Simulation summary

| Formula | Space group | Theory | Remark | Result |
|---|---|---|---|---|
| Pm-3m LaCd(100) on I4/mcm Cr5B3(001) | - | r2SCAN+rVV10 | - | ideal work of separation (W_sep) 3.78 J/m²; minimum distance across the interface d_min 2.87 Å; work function difference (LaCd minus Cr5B3) -2.45 eV |
| Ti8Ga4N | P4/mmm, No. 123 | r2SCAN | - | G 71 GPa; Young's modulus E 183 GPa |
| Pt (001) coating on orthorhombic perovskite-structured CaTiO3 (100) | - | r2SCAN+rVV10 | this method failed a lab check: a work of adhesion's change between two substrates | separation work 1.21 J/m²; work of adhesion W_ad (at most 2γ_metal) 1.21 J/m²; wetting angle θ 121 deg |
| Ag/InAs (001) Schottky contact | - | r2SCAN | - | areal energy density of the interface 0.715 J/m² |
| orthorhombic AlInN2 (100) [wurtzite (11-20)]/tetragonal Si3Ge (110) [diamond structure (100)] junction | - | r2SCAN+rVV10 with HSE06 band edges | - | valence band lineup (AlInN2 measured from Si3Ge) -1.32 eV; conduction band lineup (AlInN2 measured from Si3Ge) 0.366 eV |
| trigonal Ta2C (0001) on a 4H SiC (0001)A substrate | - | r2SCAN+rVV10 | this method failed a lab check: work of separation | ideal work of separation (W_sep) 5.52 J/m² |
| Fm-3m KCl(110) on Fm-3m Mg2Ge(110), fit 2 | - | r2SCAN+rVV10 | - | ideal work of separation (W_sep) 0.633 J/m²; minimum distance across the interface d_min 2.72 Å; interface dipole Δ -2.60 eV |
| tetragonal PbF4 (001) with a face-centered cubic Au (110) overlayer, lattice match 2 | - | r2SCAN+rVV10 with HSE06 band edges | this method failed a lab check: a barrier's change between two metals on one substrate | Schottky barrier to the conduction band 0.0279 eV; Schottky barrier to the valence band 3.73 eV |
| P63mc AlN(10-10) on Cmc21 Si2N2O(010), fit 4 | - | r2SCAN+rVV10 with HSE06 band edges | - | valence band lineup (AlN measured from Si2N2O) 0.170 eV; conduction band lineup (AlN measured from Si2N2O) -0.836 eV |
| NaSbO3–SrTiO3 heterointerface on a (001) SrTiO3 substrate | - | a dielectric-dependent hybrid+SOC | - | valence band lineup (NaSbO3 measured from SrTiO3) -1.08 eV; calculated E_g(NaSbO3) 3.31 eV; calculated E_g(SrTiO3) 3.45 eV |
| Pt3Nb–ZrO2 interface | - | r2SCAN | a learned potential made the glass; this method failed a lab check: effective work function on HfO₂ | effective gate work function φ_m,eff 4.64 eV |
| hexagonal AlN (0001)A with a hexagonal Ta2AlC (0001) overlayer | - | r2SCAN+rVV10 with HSE06 band edges | this method failed a lab check: a barrier's change between two metals on one substrate | Schottky barrier to the conduction band 2.46 eV; Schottky barrier to the valence band 3.18 eV |
| Fm-3m Co2MnGe(110) on Pm-3m BaZrO3(110) | - | r2SCAN+rVV10 with HSE06 band edges | this method failed a lab check: a barrier's change between two metals on one substrate | Schottky barrier to the conduction band 0.924 eV; Schottky barrier to the valence band 3.76 eV |
| tetragonal BiOCl (001)/tetragonal BiOBr (001) junction | - | r2SCAN+rVV10 with HSE06 band edges | - | valence band lineup (BiOCl measured from BiOBr) -0.311 eV; conduction band lineup (BiOCl measured from BiOBr) 0.257 eV |
| Ge0.5625Si0.4375–Ge0.0625Si0.9375 heterointerface on a (001) Si substrate | - | HSE06+SOC | - | conduction band lineup (Ge0.0625Si0.9375 measured from Ge0.5625Si0.4375) -0.180 eV; valence band lineup (Ge0.5625Si0.4375 measured from Ge0.0625Si0.9375) 0.520 eV; calculated E_g(Ge0.5625Si0.4375) 0.733 eV; calculated E_g(Ge0.0625Si0.9375) 1.07 eV |
| Ti2Ge | I4/mcm, No. 140 | r2SCAN | - | bulk modulus K 139 GPa |